At the SevenNet-l3i5 (machine-learned potential) level, Ge3S2Se (P4/mmm, #123) shows a lowest Γ-point phonon frequency excluding acoustic modes (imaginary reported as negative) of -147.5 cm^-1.
At the r2SCAN level, MnAu5 (Cmmm) (on the lattice of MnPd5) shows a lowest Γ-point phonon frequency excluding acoustic modes (imaginary reported as negative) of 91.53 cm^-1.